Simulation summary

Compound, Symmetry, Theory, Result
LaRhAs, P63/mmc, r²SCAN, unscreened free-electron (Drude) plasma energy 4.11 eV; minimum Drude plasma frequency over polarization directions 1.36 eV; lowest bulk plasmon energy 7.04 eV; total solar absorptance of an opaque surface 48 %; T_lum (film thickness 10 nm) 34 %; bandwidth of hyperbolic dispersion 0.09 eV
La8RuIn2, C2/m, r²SCAN, La–Ru nearest-neighbor distance 2.69 Å; minimum La–La interatomic distance 3.11 Å; La–In nearest-neighbor distance 3.41 Å
SrCuAlS3, P21/m, r²SCAN, V/N 19.4 Å^3/atom
Zr3WN6, Cmc21, r²SCAN, G-modulus 81.1 GPa; E-modulus 213 GPa; Poisson's coefficient ν 0.31; theoretical density 7.20 g/cm3; B 185 GPa; universal elastic anisotropy index 1.0